We ran DFT-PBE on a (112̄0) slab of PtSeTe (P3m1) (7.8 Å thick film) and found that its density of states N(E) averaged over approximately E_F ± 0.2 eV is 0.664 states/eV per atom.

When a nanosheet of titanium lead bismuth oxide (Ti₂PbBiO₆) (R3) (1-layer-thick film) is calculated with DFT (LDA), the density of states N(E) averaged over approximately E_F ± 0.2 eV is 0.703 states/eV per atom.